r2SCAN+rVV10, for its lowest face gives Li3Y4MgSn4Bi4 (space group P-42m) a specific surface energy of 0.85 J/m^2 and a Φ of 3.89 eV. G0W0@r2SCAN gives cubic Nb$_{2}$OF$_{4}$ (space group Im$\bar{3}$m, No. 229) (start: r²SCAN) a Z(E$_{F}$) from r2SCAN-based G0W0 of 0.59, a quasiparticle band narrowing at the Fermi energy (G₀W₀ on top of r²SCAN) of -2 % and an occupied band width W$_{occ}$ (G0W0 starting from r²SCAN) of 2.79 eV.